DFT results

1. Rb + Au system (two neutral atoms in free space), lowest electronic state found, spin-unrestricted: scalar-relativistic r2SCAN expectation value of S² at a separation of 0.35 Å 6.02, expectation value of S² at a separation of 0.4 Å 6.02, expectation value of S² at a separation of 0.45 Å 1.01, expectation value of S² at a separation of 0.5 Å 2.01, expectation value of S² at a separation of 0.6 Å 2.01, expectation value of S² at a separation of 0.7 Å 2.01
2. H<sub>2</sub>O adsorbed on the clean Ru(10-10) surface, coverage 1.09 per nm², intact: r2SCAN+rVV10 Q<sub>Bader</sub>(adsorbate), net 0.06 e, ΔΦ -0.67 eV
3. wz-GaN:Ca,Nb with 16.7% Ca and 8.33% Nb as percentages of all cation sites, stress-free, one quasi-random Ga36Ca8Nb4N48 cell, single domain: DFT-LDA (remark: not checked against measurements) C<sub>11</sub> 264 GPa, C<sub>12</sub> 127 GPa, C<sub>13</sub> 111 GPa, C<sub>33</sub> 250 GPa, C<sub>44</sub> 65 GPa
4. 4H-silicon carbide, W<sub>i</sub>, net spin 0 μB at charge +2 and 1 μB at charge +1: DD-r2SCAN (remark: such values missed their lab check) vertical optical emission energy, conduction band to defect, charge +2 before capture 1.73 eV, vertical photoionisation energy for electron release from charge state +1 2.62 eV, vertical emission energy for radiative hole capture at charge state +1 0.88 eV, Franck-Condon photoionization energy for hole release from charge +2 1.77 eV
5. a-Ga<sub>2</sub>O<sub>3</sub>, O atom (neighbours Ga at 1.83 Å (which has 4 O), Ga at 1.83 Å (4 O), Ga at 2.02 Å (6 O)), defect-free, quenched sample 1, 1 eV broadening, energy scale calibrated to ZnO's measured peak: r2SCAN with a full core hole (remark: such values missed their lab check; a learned potential made the glass) rising-edge energy at 0.25 Mb in the O K-edge absorption spectrum 532.62 eV, O K-edge XAS centroid (528–548 eV) 538.96 eV, E<sub>peak</sub> (O K-edge XAS, peak 1 of 4) 534.5 eV, O K-edge photoabsorption peak location (no. 2 of 4) 536.8 eV, energy of the 3rd of 4 peaks in the O K-edge XAS spectrum 539.5 eV, O K-edge XANES peak energy (peak 4 of 4) 545.5 eV
6. amorphous Si<sub>3</sub>N<sub>4</sub> bearing 4.3 fluorine atoms and 4.3 NH groups per square nanometer, reaction F* + MoCl5 → Cl* + MoFCl4, 1.16 nm² cell: r2SCAN+rVV10 (remark: one patch of a glass that a learned potential made; the slab has a lower form) d<sub>TS</sub>(Mo–F) of the bond formed in the reaction 2.04 Å, d<sub>TS</sub>(Cl–Si) of the bond formed in the reaction 2.37 Å, F–Si separation at the saddle point for the bond that breaks 2.11 Å, lower bound on the saddle-point imaginary frequency 135 cm⁻¹
7. cubic zirconium nitride (ZrN) (Fm-3m, no. 225), Sn<sub>N</sub>, rich limits set by the pure elements or spontaneous vacancies, ignoring other compounds: PBEsol on r2SCAN geometries (remark: not checked against measurements) dissolution energy of Sn from bulk Sn (Zr-rich) 6.69 eV, dissolution energy of Sn from bulk Sn (N-rich) 9.67 eV
8. gas-phase reaction N2O → N2 + O: a collision-limit estimate on CCSD(T)//PBE0-D3(BJ) with Lindemann falloff (remark: not checked against measurements; the products need a change of spin) common logarithm of an upper bound to k in s⁻¹ at 300 °C, N<sub>2</sub> bath gas at 100 Pa -4.6
9. initially bare Ni(110), after adsorbing 8.8 H per nm², reaction 1/2 H2(g) → H(surface), 0.68 nm² cell: r2SCAN+rVV10 (remark: this method missed its lab check; its electronic state is in doubt) ΔE<sub>r</sub> averaged over coverage from 0 to this value -0.51 eV, interval-averaged reaction energy (coverage from 5.9/nm² to the current coverage) -0.49 eV
10. bare TiN(100) versus amorphous SiO2 with 4.1 OH per nm², initial uptake of trimethylindium with no inhibitor, precursor at 10 Pa: transition-state theory on optB88-vdW//r2SCAN+rVV10 (no better than guessing on published processes) (remark: r2SCAN+rVV10 missed its lab check on sticking probabilities; first steps on ideal surfaces, not a film's selectivity; one patch of a glass that a learned potential made; the limits are for a further step that takes 1 s or no time; the slab has a lower form; this approach missed its lab check on selectivity) lower-bound log₁₀ uptake-rate ratio, TiN(100)/SiO<sub>2</sub>, at 150 °C -6.5, lower-bound log₁₀ uptake-rate ratio, TiN(100)/SiO<sub>2</sub>, at 250 °C -8.8, lower-bound log₁₀ uptake-rate ratio, TiN(100)/SiO<sub>2</sub>, at 350 °C -9.5, log10(r_TiN(100)/r_SiO<sub>2</sub>) upper bound (150 °C) 0.0, log10(r_TiN(100)/r_SiO<sub>2</sub>) upper bound (250 °C) -0.1, log10(r_TiN(100)/r_SiO<sub>2</sub>) upper bound (350 °C) -0.3
11. polar orthorhombic (Pca21) Hf0.5Zr0.5O2 with Ge on 6.25% of the cation sites, clamped to the polar phase's (111) plane at 0% biaxial strain, in its own lowest orientation, one quasi-random Hf15Zr15Ge2O64 cell: r2SCAN+rVV10 V/N<sub>cation</sub> 33.39 Å^3, average in-plane normal stress, (σ<sub>1</sub> + σ<sub>2</sub>)/2, tension positive -0.5 GPa
12. hexagonal molybdenum phosphide (MoP) (P-6m2, no. 187), freestanding (0001) thin film (t = 0.8 nm), 5 atomic layers, both faces Mo-terminated, with 5.5 H atoms/nm² adsorbed in an ordered layer on the top face, 300 K, current along [1-100]: r²SCAN (remark: not checked against measurements; magnetic here, unlike the bulk, perhaps spuriously; functionals differ widely on its moments) width-normalized ballistic conductance 6.29 G₀/nm, area-specific ballistic conductance G<sub>bal</sub>/A 0.613 ×10¹⁵ S/m², conductance per unit cross section relative to bulk in the ballistic limit 1.03, conductivity relative to bulk at the same constant relaxation time 0.522, percentage of ballistic conductance carried by majority-spin electrons 41 %, G<sub>bal</sub>/G<sub>bal</sub>,clean along the same crystal direction 0.863
13. gas-phase reaction ReBr2 → ReBr + Br: PBE0-D3(BJ) Re-Br bond length to the leaving ligand in the reactant 2.416 Å, summed Wiberg-Mayer bond order to the departing ligand 0.80, relaxed bond stiffness (inverse compliance) of the bond being cleaved 220 N/m, q<sub>Bader</sub>(LG), reactant (LG = leaving group) -0.52 e, electronic dissociation energy to frozen fragments 444 kJ/mol
14. Si(110) covered by a monolayer of hydrogen (one atom bound to each uppermost Si), reaction Si-H* + AsH3 → Si-AsH2* + H2, 1.25 nm² cell, gas at 10 Pa: transition-state theory on HSE06-D3(BJ)//r2SCAN+rVV10 (remark: r2SCAN+rVV10 missed its lab check on sticking probabilities) Arrhenius parameter E<sub>a</sub> for the rate constant from the adsorbed state at 250 °C 2.01 eV, common logarithm of the forward reaction rate coefficient (per second, from the adsorbed state) at 250 °C -7.8, log10 k<sub>r</sub> (reverse reaction, k<sub>r</sub> in s⁻¹) at 250 °C -12.8, lg of the reactive collision probability at the surface at 250 °C -20.5
15. the gas-phase reaction Lu(OMe)3 → LuH(OMe)2 + HCHO: PBE0-D3(BJ) (remark: not checked against measurements) reaction enthalpy change, ΔH<sub>rxn</sub> (298 K) 259.9 kJ/mol, ΔS(298 K, 1 bar) for the reaction 147 J/(mol K)
16. the gas-phase dissociative ionization e⁻ + WClBr2 → WBr2⁺ + Cl + 2 e⁻: ωB97M-V//ωB97X-D3(BJ) (remark: not checked against measurements) reaction threshold energy from thermochemistry at 0 K 12.37 eV
17. gaseous Co(C8H8)(C5H5) (C8H8 has SMILES C1=CC=CC=CC=C1), from the crystal with space group P21/c, 4 formula units per primitive cell: rev-vdW-DF2 total dipole moment μ<sub>tot</sub> 0.85 D, mean Co–C bond distance 2.048 Å
18. polar orthorhombic (Pca21) ZrO2 with Ge on 6.25% of the cation sites, (111) film at +1% biaxial strain, one quasi-random Zr30Ge2O64 cell, single domain, axis 1 the long one and 3 along the polarization as counted from fluorite: r²SCAN (remark: not checked against measurements) C<sub>11</sub> 243 GPa, C<sub>22</sub> 360 GPa, C<sub>33</sub> 369 GPa, C<sub>23</sub> 126 GPa, C<sub>13</sub> 68 GPa, C<sub>12</sub> 94 GPa
19. P_Ni substitutional defect at the Σ11 (113) symmetric [1-10]-tilt grain boundary in fluorite NiSi<sub>2</sub>, substituting on the most open Ni site, one solute atom per 0.72 nm²: r²SCAN (remark: not checked against measurements) solute binding energy relative to a substitutional site in bulk NiSi<sub>2</sub>, negative if bound -0.97 eV
20. reaction TaCpN* → TaN* + (Cp)* on N-terminated ε-TaN(10-11): harmonic transition-state theory on r2SCAN+rVV10//rev-vdW-DF2 (remark: the same calculation in rev-vdW-DF2 missed its lab check on barriers) log₁₀ of the forward rate constant k<sub>f</sub> (s⁻¹) at 200 °C -14.2, log₁₀ of the forward rate constant k<sub>f</sub> (s⁻¹) at 300 °C -9.7, log₁₀ of the forward rate constant k<sub>f</sub> (s⁻¹) at 400 °C -6.5, log10 k<sub>b</sub> (s⁻¹ per site, unit coverages) at 300 °C -3.5
21. a-Al<sub>2</sub>O<sub>3</sub> (7.2 OH/nm²), butylphosphonic acid adsorbed, 1.11 nm² cell, gas at 10 Pa: transition-state theory on ωB97M-V//r2SCAN+rVV10 (remark: not checked against measurements; one patch of a glass that a learned potential made; the slab has a lower form) log10 of the equilibrium fractional coverage by the intact molecule at 250 °C, ignoring reactions 0.0
22. Te + Os system (two neutral atoms in free space), lowest electronic state found, relative to the separate atoms: scalar-relativistic Hartree-Fock (remark: not checked against measurements; lacks spin-orbit coupling, which matters here) potential energy of interaction with the atoms 2 Å apart 2.833 eV, potential energy of interaction with the atoms 2.2 Å apart 0.128 eV
23. decomposition of surface-bound SiH<sub>2</sub>Cl to surface-bound SiH<sub>2</sub> and chlorine adatom on Mo(321): r2SCAN+rVV10//rev-vdW-DF2 (remark: the same calculation in rev-vdW-DF2 missed its lab check; further bonds break past the saddle) activation barrier relative to the adsorbed reactant 0.19 eV
24. decomposition of surface-bound OC(O)CC(O)CF<sub>2</sub>O to surface-bound OC(O)CC(O)CFO and fluorine adatom on Cu(111): r2SCAN+rVV10//rev-vdW-DF2 (remark: not checked against measurements) reaction energy E<sub>rxn</sub>, non-interacting separate adsorbates -0.43 eV
25. amorphous InGaZnO_x (In/Ga/Zn molar ratio 4/2/3), In atom (bonded to 6 O; 2.98 Å from the defect) at interstitial H (charge -1; as a hydroxyl; nearest metals Ga at 2.4 Å, Zn at 2.5 Å, Ga at 2.8 Å, Ga at 2.9 Å and In at 3.0 Å): r²SCAN (remark: not checked against measurements; a learned potential made the glass; it may ionize in a larger cell; metals trap two of the electrons, and in HSE06 such forms are almost never as stable as charge +1; includes a lasting rearrangement of the glass; without the cell's charged background, about 0.2 eV higher per unit of positive charge; with the core hole its sign may differ) initial-state chemical shift of the In 1s binding energy from its mean in the defect-free film 0.25 eV, ΔE<sub>B</sub>(In 1s, initial state) with respect to the same site in the defect-free cell 0.45 eV
26. interstitial Cu atom in sp²-bonded a-BN, charge -1, mean over cells' lowest sites: r²SCAN (remark: this method missed its lab check; the glass is a bond-switching model) NN distance around Cu 1.89 Å
27. first intermediate in the aqueous cleavage of the Ti-N bond of Ti(OH)3-NH2 (a cluster model of the oxidised surface of a nitride of Ti) by HCl, 3 further explicit waters, etchant at 1 mol/L, its parts already together, a path on which the metal first binds the new group; at this point: with the bond whole and a new group other than water on the metal: B3LYP-D4/C-PCM Ti–N_LG distance (LG: leaving group) 1.943 Å, d(Ti–Cl) of the new bond 2.380 Å, ∠(new bond, bond to LG) 98 degrees
28. wz-AlN:Ca,Hf with 16.7% Ca and 16.7% Hf as percentages of all cation sites, (0001) film at 0% biaxial strain, one quasi-random Al32Ca8Hf8N48 cell: r2SCAN+rVV10 average Born effective charge of Al perpendicular to the c axis 2.63 e, mean Z*<sub>33</sub> of Al (3 ∥ c) 2.74 e, average Born effective charge of Ca perpendicular to the c axis 2.18 e, mean Z*<sub>33</sub> of Ca (3 ∥ c) 2.24 e, average Born effective charge of Hf perpendicular to the c axis 3.49 e, mean Z*<sub>33</sub> of Hf (3 ∥ c) 3.81 e
29. low-density non-crystalline InGaZnO<sub>4</sub> (mass density 5.24 g/cm³), Zn atom (bonded to 4 O; 3.58 Å from the defect) at an O vacancy holding one H (charge +1; as H on metal; the missing O was bonded to 1 Ga and 2 Zn; nearest metals Ga at 1.9 Å, Zn at 2.1 Å, Zn at 2.2 Å, Zn at 3.0 Å and Ga at 3.0 Å): HSE06 on r2SCAN geometries (remark: such values missed their lab check; a learned potential made the glass; includes a lasting rearrangement of the glass) ⁶⁷Zn quadrupole coupling constant (C_Q) -15.5 MHz
30. tetragonal zirconium trialuminide (Al<sub>3</sub>Zr) (I4/mmm, no. 139), complex of one Al atom on an Zr site and one Zr vacancy, D023 structure: RPBE (remark: the same calculation in r2SCAN missed its lab check on diffusion in compounds; a lower path may exist) basal-plane migration energy 3.11 eV, activation energy for diffusion in the basal plane (formation + migration), stoichiometric crystal at 300 °C 6.29 eV, migration barrier along c 4.61 eV, c-axis diffusion activation energy Q, E<sub>f</sub> + E<sub>m</sub>, stoichiometric composition at 300 °C 7.78 eV
31. Hf<sub>0.5</sub>Zr<sub>0.5</sub>O<sub>2</sub> with molybdenum on 12.5% of its cation sites and charge-compensating vacancies on 6.25% of its cation sites, in the polar orthorhombic Pca2_1 phase, stress-free, one quasi-random Zr14Hf12Mo4O64 cell, single domain, axis 1 the long one and 3 along the polarization as counted from fluorite: GGA-PBEsol (remark: not checked against measurements; uncertain, as one strain is very soft; functionals disagree widely) piezoelectric strain coefficient d<sub>33</sub> -0.8 pm/V
32. (101)-oriented α-cristobalite SiO<sub>2</sub> with 4.9 single surface silanol groups per square nanometer, etch step (*O)3GeF + HF(g) + H2O(g) → (*O)2GeF2 + *OH + H2O(g) (HF breaking the Ge-O back bond, with H2O as the proton's relay; Ge in place of the reacting Si atom), 1.63 nm² cell: r2SCAN+rVV10 (remark: the saddle covers only a later part of the step) Ge-F distance at the transition state (a bond that the reaction forms) 1.74 Å, O-H distance at the transition state (a bond that the reaction forms, shorter of two) 0.96 Å, O-H distance at the transition state (a bond that the reaction forms, longer of two) 1.00 Å, fluorine–hydrogen separation in the transition state for the bond that breaks 2.02 Å, oxygen–hydrogen separation in the transition state for the bond that breaks 1.74 Å, germanium–oxygen separation in the transition state for the bond that breaks 2.19 Å